Q: What does HSE06 ΔSCF on r2SCAN geometries give for an O atom (neighbours Ga at 1.82 Å (which has 4 O), Ga at 1.89 Å (4 O), In at 2.24 Å (6 O); 1.53 Å from the defect) at an O vacancy (charge +2; the missing O was bonded to 2 Ga and 1 Zn; nearest metals Ga at 1.9 Å, Ga at 2.0 Å, Zn at 2.7 Å, Zn at 2.8 Å and Zn at 3.2 Å) in InGaZnO$_4$ (amorphous, quench rate = 3 K/ps) (remark: not checked against measurements; a learned potential made the glass; without the cell's charged background, about 0.2 eV higher per unit of positive charge)?
A: The O 1s core-level shift (CLS) from the mean O binding energy in the pristine film is 0.64 eV.